When MgZn₄O₅ (space group P3m1, trigonal) is calculated with r2SCAN's bands fitted to HSE06's (with spin-orbit coupling), the HSE06 band gap of the underlying bands, including spin–orbit coupling is 2.72 eV.

When LiZrNiIn (space group F4̄3m, cubic) (temperature: 600, bands: hse06, carriers: holes, doping: 19) is calculated with r2SCAN's bands fitted to HSE06's (with spin-orbit coupling), the HSE06 band gap of the underlying bands, including spin–orbit coupling is 0.82 eV.